{"compound": "the reaction CH3Cl* → CH3* + Cl* on Ni-terminated δ-Ni2Si(100) (axes b < a < c)", "method": "rev-vdW-DF2", "transition-state C–Cl bond length for the bond being broken [Å]": 2.33, "transition-state imaginary-mode wavenumber with immobile slab atoms, sign dropped [cm⁻¹]": 425, "q_ads(TS), net Bader charge [e]": -0.24, "ZPE correction to E_a,fwd [eV]": -0.09}
{"compound": "decomposition of chemisorbed or physisorbed CH₃Cl to surface-bound CH₃ and Cl on Al/Ni-terminated NiAl(110)", "method": "rev-vdW-DF2", "transition-state C–Cl bond length for the bond being broken [Å]": 2.53, "transition-state imaginary-mode wavenumber with immobile slab atoms, sign dropped [cm⁻¹]": 218, "q_ads(TS), net Bader charge [e]": -0.55, "ZPE correction to E_a,fwd [eV]": -0.13}